First-principles data

Task: estimate the DFT (PBEsol) result for a (0 0 1) slab of tetragonal MoO₂ (6.3 Å film).
Answer: mean distance to the nearest neighbour 1.864 Å, distance between the film's outermost nuclei 4.640 Å and shortest distance between two atoms 1.846 Å

Q: What does DFT (PBE) give for a (1 0 0) slab of FeB-type TiSi in #62 (9.8 Å film)?
A: The mean distance to the nearest neighbour is 2.462 Å, the distance between the film's outermost nuclei is 8.158 Å and the shortest distance between two atoms is 2.383 Å.

Q: What does DFT (PBE) give for a two-dimensional (2D) nanosheet of ZrHf₃Se₄Te₄?
A: The mean distance to the nearest neighbour is 2.754 Å, the height between the outermost atoms is 3.365 Å, the lattice constant a is 7.727 Å, the mean distance from Hf to its 6 nearest neighbours is 2.792 Å and the mean distance from Zr to its 6 nearest neighbours is 2.811 Å.

Q: What does DFT (PBEsol) give for a (1 1 0) slab of CrTiN₂ in #123 (8.3 Å film)?
A: The mean distance to the nearest neighbour is 2.016 Å, the distance between the film's outermost nuclei is 6.319 Å and the shortest distance between two atoms is 1.940 Å.

Q: What does DFT (PBE) give for a (1 1 0) slab of rock-salt CdTe (8.6 Å film)?
A: The mean distance to the nearest neighbour is 2.865 Å, the distance between the film's outermost nuclei is 6.891 Å and the shortest distance between two atoms is 2.855 Å.

Task: estimate the DFT (PBEsol) result for a (0 1 0) slab of ordered In₀.₂₅Al₀.₇₅As in #8 (6.1 Å film).
Answer: mean distance to the nearest neighbour 2.468 Å, distance between the film's outermost nuclei 4.753 Å and shortest distance between two atoms 2.428 Å

Q: What does DFT (PBEsol) give for the (001) surface of Ti3Sn2Sb2 in C2/m (10.7 Å film)?
A: The mean distance to the nearest neighbour is 2.736 Å, the distance between the film's outermost nuclei is 9.482 Å and the shortest distance between two atoms is 2.706 Å.

Q: What does DFT (PBEsol) give for a (11-20) slab of ZrHfCN in #156 (8.0 Å film)?
A: The mean distance to the nearest neighbour is 2.167 Å, the distance between the film's outermost nuclei is 6.339 Å and the shortest distance between two atoms is 2.077 Å.

Q: What does DFT (PBEsol) give for a (11-20) slab of GaInPAs in #156 (6.1 Å film)?
A: The mean distance to the nearest neighbour is 2.426 Å, the distance between the film's outermost nuclei is 4.769 Å and the shortest distance between two atoms is 2.329 Å.

Task: estimate the DFT (PBE) result for a slab cut parallel to the (100) plane of BiIn (about 12 Å thick, with P for the outermost Bi).
Answer: mean distance to the nearest neighbour 2.844 Å, height between the outermost atoms 9.369 Å and distance from a replaced site to the nearest atom of the rest of the film 2.638 Å

Q: What does DFT (PBEsol) give for a (11-20) slab of Al₂O₃ in #148 (4.8 Å film)?
A: The mean distance to the nearest neighbour is 1.753 Å, the distance between the film's outermost nuclei is 4.105 Å and the shortest distance between two atoms is 1.696 Å.

Task: estimate the DFT (PBE) result for the (0001) surface of ω-Zr in P6/mmm (14.7 Å film).
Answer: mean distance to the nearest neighbour 2.987 Å, distance between the film's outermost nuclei 12.21 Å and shortest distance between two atoms 2.912 Å

Task: estimate the PBE+D3(BJ) result for a two-dimensional (2D) nanosheet of NbSe₂ in #194 (2 layers).
Answer: mean distance to the nearest neighbour 2.597 Å, height between the outermost atoms 9.713 Å and mean spacing of the layers 6.339 Å

Q: What does PBE+D3(BJ) give for a sheet of CuI in P3m1 (4 layers)?
A: The mean distance to the nearest neighbour is 2.594 Å, the height between the outermost atoms is 25.18 Å and the mean spacing of the layers is 7.107 Å.

Task: estimate the DFT (PBE) result for the (110) surface of LaNO4 in I41/amd (7.5 Å film).
Answer: mean distance to the nearest neighbour 1.571 Å, distance between the film's outermost nuclei 6.665 Å and shortest distance between two atoms 1.328 Å

Task: estimate the DFT (PBEsol) result for a (11-20) slab of Ge₃SSeTe in #156 (6.0 Å film).
Answer: mean distance to the nearest neighbour 2.479 Å, distance between the film's outermost nuclei 4.121 Å and shortest distance between two atoms 2.228 Å

Q: What does DFT (PBEsol) give for a (1 0 0) slab of Cu₂Co in #12 (6.1 Å film)?
A: The mean distance to the nearest neighbour is 2.471 Å, the distance between the film's outermost nuclei is 4.164 Å and the shortest distance between two atoms is 2.471 Å.

Task: estimate the DFT (PBEsol) result for a (1 0 0) slab of MoWVSi₆ in #42 (4.5 Å film).
Answer: mean distance to the nearest neighbour 2.481 Å, distance between the film's outermost nuclei 2.554 Å and shortest distance between two atoms 2.445 Å

Q: What does DFT-LDA give for a (11-20) slab of ordered Ta₀.₅Nb₀.₅N in #187 (5.8 Å film)?
A: The mean distance to the nearest neighbour is 2.089 Å, the distance between the film's outermost nuclei is 4.190 Å and the shortest distance between two atoms is 2.025 Å.

Q: What does PBE+D3(BJ) give for a two-dimensional (2D) nanosheet of Bi₂SSeTe in #160 (1 layer)?
A: The mean distance to the nearest neighbour is 2.938 Å, the height between the outermost atoms is 6.963 Å and the lattice constant a is 4.145 Å.

Q: What does DFT (PBE) give for a (0 0 1) slab of CoFe₂ in #69 (6.0 Å film)?
A: The mean distance to the nearest neighbour is 2.426 Å, the distance between the film's outermost nuclei is 3.939 Å and the shortest distance between two atoms is 2.426 Å.

Task: estimate the DFT-LDA result for a (1 0 0) slab of Ta₃Hf₂ in #12 (13.8 Å film).
Answer: mean distance to the nearest neighbour 2.752 Å, distance between the film's outermost nuclei 12.03 Å and shortest distance between two atoms 2.681 Å

Q: What does DFT (PBE) give for a (1 0 0) slab of lautite (CuAsS) (11.4 Å film)?
A: The mean distance to the nearest neighbour is 2.267 Å, the distance between the film's outermost nuclei is 9.643 Å and the shortest distance between two atoms is 2.221 Å.

Task: estimate the PBE+D3(BJ) result for a sheet of Sb2Se2Te in R3m (1 layer).
Answer: mean distance to the nearest neighbour 2.904 Å, height between the outermost atoms 6.984 Å and lattice constant a 4.084 Å